{"formula": "baddeleyite-type HfO₂", "case": "defect pair of Hf-site Ca and O-site C, charge 0, spin 1, on the O site with 3 Hf at a mean 2.08 Å, about C1 symmetry, nucleus: Hf with 6 O at 2.10 to 2.17 Å and 1 C at 2.34 Å, 2.34 Å from the atom with the most spin", "xc": "PBEsol on HSE06 geometries", "remark": "the isotropic part lacks core polarization", "Hf-177 isotropic HFCC [MHz]": 51.6, "¹⁷⁷Hf anisotropic hyperfine parameter b (A∥ = a + 2b) [MHz]": 5.21}